Simulation summary

When the Sc-vacancy pair (Sc_Ga–V_Ga) in GaN (charge 0, spin 3/2, about Cs symmetry, nucleus: Ga with 4 N at 1.92 to 1.94 Å, 3.9 Å from the atom with the most spin, mean of 2 alike) is calculated with DFT-HSE06, the quadrupole coupling eQVzz/h of ⁶⁹Ga is 12.1 MHz, the field-gradient asymmetry η is 0.27, the net spin on the atom (in its Voronoi cell) is -0.005 electrons, the net s spin on the atom (in its PAW sphere) is -0.005 electrons, the net p spin on the atom (in its PAW sphere) is -0.010 electrons and the net d spin on the atom (in its PAW sphere) is 0.008 electrons.
When the Ge-Ti pair (Ge_Ga–Ti_Ga) in beta-Ga₂O₃ (C2/m) (charge +1, spin 1/2, on the Ga site with 4 O at a mean 1.84 Å and the Ga site with 6 O at a mean 2.00 Å, about C1 symmetry, nucleus: Ga with 4 O at 1.83 to 1.87 Å, 3.45 Å from the atom with the most spin) is calculated with PBEsol on HSE06 geometries, the quadrupole coupling eQVzz/h of ⁶⁹Ga is 16.0 MHz and the net spin on the atom (in its Voronoi cell) is 0.001 electrons.